formula	symmetry	system	theory	result
orthorhombic BaAg2SnSe4	I222	+3% [001] uniaxial strain	PBE	longest distance from Ag to its first shell of neighbours 2.564 Å; mean transverse strain -0.897 %
tetragonal HfV2GeO8	P-4m2	-	SevenNet-l3i5 (machine-learned potential)	volume 10.4 Å³ per atom
NiO (nickel(II) oxide)	-	nanosheet, ΔL/L_0 = +2.4% along the in-plane direction orthogonal to a shortest lattice vector, other dimensions clamped	RPBE	work function 4.47 eV
Ge2SiC	R3m	-	LAK	density of states within about 0.2 eV of the Fermi level 0.301 states/eV per atom; mean Fermi velocity 7.528 10⁵ m/s